Simulation summary

an adsorbed Au monomer on compressively strained Co(0001) (1.5%, biaxial) was studied in RPBE (remark: the same calculation in r2SCAN+rVV10 missed its lab check on metal adatoms), where its atomic adsorption energy with respect to the isolated atom (negative means binding) equals -2.557 eV.
Within harmonic transition-state theory on optB88-vdW//rev-vdW-DF2, the reaction CuI* + H* → Cu* + HI* on Al-terminated θ-CuAl2(001) precovered with 19.2 H per nm² (supercell area of 1.46 nm²) (remark: the same calculation in rev-vdW-DF2 missed its lab check on clean surfaces' barriers; the layer rearranges into a higher form than its reference, and a lower one may exist; the path's real top is probably higher; only an estimate, as no saddle converged) is found to have a log10 of the site-normalized forward rate constant in s⁻¹ at unit coverages, 200 °C of -6.5, a log10 of the site-normalized forward rate constant in s⁻¹ at unit coverages, 300 °C of -3.2 and a log10 of the site-normalized forward rate constant in s⁻¹ at unit coverages, 400 °C of -0.9.
Within DFT-r2SCAN, Y on Si's site in ZrSi2 [Cmcm] (the lowest of the inequivalent sites) is found to have a q_Bader(Y) of 1.16 e, a μ(Y) of 0 μB, a defect relaxation volume of 17.4 Å3, a nearest Y–Si separation of 2.84 Å and a nearest Y–Zr separation of 2.85 Å.
Within DD-PBE0 on HSE06 geometries, a Co substitutional on Zr (CoZr) in baddeleyite (zirconium(IV) oxide) (charge 0, spin 5/2, about C1 symmetry, nucleus: O with 2 Zr at 2.02 to 2.03 Å and 1 Co at 2.06 Å, 2.06 Å from the atom with the most spin) is found to have an isotropic hyperfine interaction with the oxygen-17 nucleus of -10.6 MHz, an anisotropic part b of the ¹⁷O hyperfine interaction (A∥ = a_iso + 2b) of -4.19 MHz, a ¹⁷O CQ of -1.59 MHz and an integrated spin magnetization in the atom's Voronoi volume of 0.125 electrons.
Within ωB97X-D3(BJ), the ligand redistribution WH3Br2(g) + SiH4(g) → WH4Br(g) + SiH3Br(g) is found to have a length of the newly formed W–H bond in the first product of 1.68 Å, a Mayer bond order of the new W-H bond in the first product of 0.95, a Hirshfeld charge of W in the first product of 0.39 e, a r_Si–Br (new bond in product 2) of 2.21 Å, a Mayer bond order of the new Si-Br bond in the second product of 1.13 and a partial atomic charge of silicon in the second product (Hirshfeld method) of 0.31 e.
A C atom (in C6H8N, which has no bond to the surface; bonded to 2 C and N) of reacted aniline (turned into C6H8N (with H from the slab, with no bond to the surface)) on GaN(0001) with 75% OH and 25% H2O on the top-layer Ga sites (at a coverage of 0.95/nm²) was studied in PBEsol ΔSCF on r2SCAN+rVV10 geometries (remark: not checked against measurements; the slab has an unscreened polarization field; the surface is metastable, as it has a lower form; other products may be lower), where its C 1s core-level shift relative to C bonded to N and 2 C in gas-phase aniline equals -0.17 eV.
Sn on Si's site next to interstitial C in diamond cubic Si [Fd-3m] (net spin 1 μB at charge +1 and 0 μB at charge 0) was studied in HISS (remark: such values missed their lab check), where its 0 K emission peak width (FWHM) for capture of a CBM electron by the +1 charge state equals 0.16 eV and its 0 K emission peak width (FWHM) for capture of a VBM hole by the 0 charge state equals 0.15 eV.
the transition state in the aqueous oxidation of the Si-B bond of SiH2(OH)-BH3⁻ (a cluster model of boron-doped silicon) by ClO⁻ (3 further explicit waters, etchant at 1 mol/L, one-step oxidation; at this point: Si-O forms, B-O forms, Si-B breaks and O-Cl breaks) was studied in B3LYP-D4/C-PCM (remark: continuum solvation is poor at so high a charge), where its silicon–boron separation along the bond to the leaving group equals 2.074 Å, its imag. freq. (abs. value) equals 360 cm-1, its d(Si–O) of the forming bond equals 1.895 Å and its angle θ between the incipient bond and the bond to the leaving group (LG) equals 83 degrees.
A Ba substitutional on Ti (BaTi) in tausonite (strontium titanium trioxide) was studied in DFT-HSE06, where its d_min(Ba–O), q = 0 equals 2.34 Å, its barium displacement from the lattice site in the 0 charge state equals 0.71 Å, its d_min(Ba–O), q = -2 equals 2.31 Å and its barium displacement from the lattice site in the -2 charge state equals 0.49 Å.
the aqueous reaction Si(NH2)3-NH2 + OH⁻ (Si–N scission, SiN_x cluster model) (4 additional explicit H₂O, etchant at 1 mol L⁻¹, associative reaction path) was studied in LC-ωPBE-D3(BJ)/SMD//B3LYP-D4 (remark: this method missed its lab check; the change with temperature is unreliable; ωB97M-V's Si-N barriers are far below those from measured etch rates), where its log10 of the Eyring rate constant per bond (s⁻¹) at 80 °C and 1 M etchant equals 1.7.
An O–Ge defect pair (O_i–Ge_Si) in quartz (silicon(IV) oxide) [No. 154] (minimum-energy configuration at every charge state) was studied in DD-r2SCAN (remark: not checked against measurements), where its E(-/2-) - E_VBM equals 6.18 eV, its d(ET − EV)/dp, -1/-2 level equals 135 meV/GPa and its pressure derivative of the (-1/-2) level depth below the conduction-band minimum equals -6 meV/GPa.
wurtzite AlN with Ga on 16.7% of the cation sites and Y on 16.7% of the cation sites (stress-free, one quasi-random Al32Ga8Y8N48 cell, lowest unconstrained path found for polarization reversal in 48 formula units) was studied in DFT (LDA) (remark: not checked against measurements), where its polarisation switching barrier equals 73.8 meV per formula unit.